Within DFT (r2SCAN), Zr4Ti2AgIn (space group Pm) is found to have an average bond length from Zr to its 14 closest atoms of 3.178 Å and an average bond length from Ti to its 14 closest atoms of 3.167 Å.

RbBa2O6At (space group R-3) was studied in hybrid DFT (HSE06), where its computed bandgap equals 3.15 eV.

Within hybrid DFT (HSE06), HfC2 (space group P6/mmm, #191) is found to have a computed bandgap of 0.00 eV.

Within DFT (PBEsol), ZnAlNO (space group Pmc2_1, #26) is found to have a computed bandgap of 1.92 eV.